First-principles data

r2SCAN+rVV10 predicts that NaLiS [P-62m] has a theoretical band gap of 3.83 eV.

r2SCAN+rVV10 gives the (0001) surface of BiI2F [P-3m1] a surface energy of 0.30 J/m2.

DFT (r2SCAN) gives the (100) surface of KCo3Ru4O12 [Im-3] a surface energy of 1.46 J/m2.

r2SCAN+U+rVV10 gives FeRhO2(SO4) [Pm] (remark: the magnetic order is undecided) a magnetic moment of 0.01 μB/atom.

hybrid DFT (HSE06) gives orthorhombic Rb2PdCr2Te4 [Fmmm, No. 69] a theoretical least direct gap of 1.40 eV.

HSE06 under pressure (with r2SCAN's cells and pressures) gives rhombohedral Rb2K4CdP2Te [R-3m, No. 166] a least direct HSE06 gap's slope with the logarithm of the volume of -2.79 eV.

DFT (r2SCAN) predicts that monoclinic TiV2C3 [C2/m, No. 12] has a volume of 9.3 Å³/atom.

r2SCAN+U gives monoclinic Cu3HgMnAsO6 [C2, No. 5] a magnetic moment of 0.00 μB/atom.

DFT (r2SCAN) predicts that orthorhombic ZnAl2SiO6 [Cmce, No. 64] has a density of 4.28 g/cm³, an energy above competing phases of 32 meV/atom and a cohesive energy of 5.94 eV/atom.

DFT (r2SCAN) gives tetragonal Nb11O13 [P4/mmm, No. 123] a bulk modulus of 243 GPa.

r2SCAN+rVV10 gives triclinic YRu3P4 [P-1, No. 2] a volume of 15.3 Å³/atom.

DFT (r2SCAN) predicts that MgVBe2 [P4/mmm] has a magnetic moment of 0.00 μB/atom.

r2SCAN+U gives rhombohedral FeRhO3 [R-3, No. 148] a gain of the lowest order found, collinear or not, over the try's own of 0.0 meV per magnetic atom, a gain of a non-collinear order with the crystal held of 0.0 meV per magnetic atom, a gain of a non-collinear order over the lowest collinear one of 0.0 meV per magnetic atom, a gain of a non-coplanar order over the lowest flat or collinear one of 0.0 meV per magnetic atom, a lead of the lowest order, collinear or not, over parallel spins of 23 meV per magnetic atom and a magnetisation with spins free to turn of 0.00 T.

r2SCAN+U+rVV10 gives FeTa3O6F6 [P21/c] a bulk modulus of 31 GPa.

DFT (r2SCAN) gives hexagonal WOs9 [P6_3/mmc, No. 194] a shear modulus of 264 GPa and a Young's modulus of 653 GPa.

DFT (r2SCAN) predicts that the (103) face of tetragonal Mn2Co4SiAs [I4_1/amd, No. 141] has a surface energy of 2.15 J/m2.